First-principles data

monoclinic Gd2Mo3O12 | r2SCAN+U+rVV10 (remark: the magnetic order is undecided) | total magnetic moment per atom 0.8 μB/atom
Mn3WO6 in R3 | r2SCAN+U+rVV10 | total magnetic moment per atom 0.5 μB/atom